Formula & Symmetry & System & Functional & Result \\
\hline
CsGdMo2O8 & P2/c & at 600 K & r2SCAN & median speed (heat carriers along the best direction) 1.4 km/s; median lifetime (heat carriers along the best direction) 0.42 ps \\
tetragonal KLaTiO4 & P4/nmm & for T = 300 K & r2SCAN & median speed (heat carriers along the best direction) 2.6 km/s; median lifetime (heat carriers along the best direction) 4.0 ps \\
monoclinic PbGe(PO4)2 & C2/c & for T = 300 K & r2SCAN & median speed (heat carriers along the best direction) 1.8 km/s; median lifetime (heat carriers along the best direction) 0.88 ps \\
monoclinic NiSO4 & P21/m & for T = 300 K & r²SCAN+U+rVV10 & median speed (heat carriers along the best direction) 2.7 km/s; median lifetime (heat carriers along the best direction) 6.4 ps \\
triclinic CuZnP2O7 & P-1 & for T = 600 K & r2SCAN & median speed (heat carriers along the best direction) 2.3 km/s; median lifetime (heat carriers along the best direction) 3.1 ps \\
hexagonal Sc3AsTe3 & P63/m & for T = 600 K & r²SCAN+rVV10 & median speed (heat carriers along the best direction) 1.5 km/s; median lifetime (heat carriers along the best direction) 5.7 ps \\
SrSiN2 & P21/c & at 600 K & r2SCAN & median speed (heat carriers along the best direction) 2.5 km/s; median lifetime (heat carriers along the best direction) 0.52 ps \\
monoclinic CaAsP & Pm & for T = 300 K & r2SCAN & median speed (heat carriers along the best direction) 2.1 km/s; median lifetime (heat carriers along the best direction) 5.0 ps \\
monoclinic La3BiO3 & C2/m & for T = 300 K & r2SCAN & median speed (heat carriers along the best direction) 1.6 km/s; median lifetime (heat carriers along the best direction) 11 ps \\
Ba2CaAl2As4 & C2/m & at 600 K & r²SCAN+rVV10 & median speed (heat carriers along the worst direction) 1.5 km/s; median lifetime (heat carriers along the worst direction) 7.5 ps \\
BaVO3Cl & Pnma & at 300 K & r2SCAN & median speed (heat carriers along the worst direction) 1.8 km/s; median lifetime (heat carriers along the worst direction) 7.9 ps \\
trigonal Mo2Te3Se & P3m1 & for T = 300 K & r²SCAN+rVV10 & median speed (heat carriers along the best direction) 2.0 km/s; median lifetime (heat carriers along the best direction) 32 ps \\
orthorhombic InS & Pnnm & for T = 300 K & r2SCAN & median speed (heat carriers along the best direction) 1.6 km/s; median lifetime (heat carriers along the best direction) 38 ps \\
In3Se4 & R-3m & at 300 K & r²SCAN+rVV10 & median speed (heat carriers along the best direction) 1.1 km/s; median lifetime (heat carriers along the best direction) 2.3 ps \\
BaAu2SiSe3S & P1 & at 600 K & r²SCAN+rVV10 & median speed (heat carriers along the best direction) 1.1 km/s; median lifetime (heat carriers along the best direction) 3.6 ps \\
trigonal WMoS4 & P-3m1 & for T = 300 K & r²SCAN+rVV10 & median speed (heat carriers along the worst direction) 1.5 km/s; median lifetime (heat carriers along the worst direction) 140 ps \\
tetragonal ScZr3Sb2 & I4mm & for T = 300 K & r2SCAN & median speed (heat carriers along the best direction) 1.8 km/s; median lifetime (heat carriers along the best direction) 9.0 ps \\
monoclinic ZnIn2TeS3 & P2/m & for T = 300 K & r²SCAN+rVV10 & median speed (heat carriers along the best direction) 1.5 km/s; median lifetime (heat carriers along the best direction) 30 ps \\
monoclinic MgMnSi2O6 & C2/c & for T = 600 K & r²SCAN+U & median speed (heat carriers along the worst direction) 2.4 km/s; median lifetime (heat carriers along the worst direction) 1.7 ps \\
NaAl(CO3)(OH)2 & Imma & at 300 K & r2SCAN & median speed (heat carriers along the best direction) 3.3 km/s; median lifetime (heat carriers along the best direction) 1.8 ps \\
CsLuCdTe3 & Cmcm & at 300 K & r²SCAN+rVV10 & median speed (heat carriers along the worst direction) 0.71 km/s; median lifetime (heat carriers along the worst direction) 14 ps \\
tetragonal CaCuN & P42/mmc & for T = 300 K & r2SCAN & median speed (heat carriers along the best direction) 2.6 km/s; median lifetime (heat carriers along the best direction) 4.9 ps \\
orthorhombic IrGe & Pnma & for T = 600 K & r2SCAN & median speed (heat carriers along the best direction) 1.9 km/s; median lifetime (heat carriers along the best direction) 3.8 ps \\
rhombohedral SnS2 & R-3m & for T = 600 K & r²SCAN+rVV10 & median speed (heat carriers along the worst direction) 1.4 km/s; median lifetime (heat carriers along the worst direction) 24 ps \\